First-principles data

crystal	symmetry	system	method	remark	γ_surf [J/m²]
CdMg2S2Se	Cmc21	(100) face	r2SCAN+rVV10	-	0.58
tantalum pentoxide	C2	(11-2) face	r²SCAN	perhaps lowered by a distortion	0.32
MgRu6Zr5	P-3m1	(01-12) face	r²SCAN	-	2.50
Mg3MoN4	Pmn21	(010) face	r²SCAN	-	1.22
Au2Pt3	R-3m	(0001) face	r²SCAN	-	1.24
Al5HfIr	P4/mmm	(100) face	r²SCAN	-	1.60
AlOTi3	Cmcm	(131) face	r²SCAN	-	2.02
FNaO6SrTa2	Imma	(011) face	r²SCAN	-	1.23
yttrium tetraboride	P4/mbm	(221) face	r²SCAN	-	1.98
CaScSbTe	P63mc	(21-30) surface	r2SCAN+rVV10	-	0.85
CaAl2SnAs4	I-42m	(102) surface	r2SCAN+rVV10	-	0.71
NiNbO4	I41md	(110) surface	r²SCAN	-	1.16
Cu8Si	I4/mmm	(110) face	r²SCAN	-	1.66
La5Sb4Te	Immm	(103) face	r2SCAN+rVV10	-	0.86
MgZr2Ga2	P4/mbm	(111) surface	r²SCAN	-	1.84
Ag2CdSiTe4	I-42m	(101) face	r²SCAN	-	0.31
Ca2V2O7	P-1	(001) surface	r2SCAN+rVV10	-	0.70
Ag2CaGe2	I4/mmm	(103) face	r²SCAN	-	0.87
δ-Pd2Al3	P-3m1	(10-10) surface	r2SCAN+rVV10	-	1.78
Cu2SSe3SiZn	Cm	(001) face	r²SCAN	-	0.41
SbSe3Te	P-1	(213) face	r2SCAN+rVV10	perhaps lowered by a distortion	0.28
Al2MgTe4	I-4	(101) face	r2SCAN+rVV10	may be polar	0.52
GaNbNi2	P63/mmc	(0001) face	r²SCAN	-	2.49
CuSi2Zr2	C2/m	(101) face	r²SCAN	-	2.03
Sc3Rh4Zn	R-3m	(01-18) surface	r²SCAN	-	1.85
AsCdGePPb	P1	(100) face	r²SCAN	-	0.43
Ag2MgGeS4	I-4	(101) surface	r²SCAN	may be polar	0.50
sodium erbium fluoride	I41/amd	(111) face	r²SCAN	-	0.59
GeSi2Ti5	Cmcm	(011) face	r²SCAN	-	2.10
BiCaIn2	P4/mmm	(111) face	r2SCAN+rVV10	-	0.57
GaHf3N	Cmcm	(010) face	r²SCAN	-	2.23
Co3Ga9Gd2	Cmcm	(100) face	r²SCAN	-	1.37